Simulation summary

- Ni<sub>2</sub>TiHfSi<sub>2</sub> (space group #160): LDA electron band mass 0.74 mₑ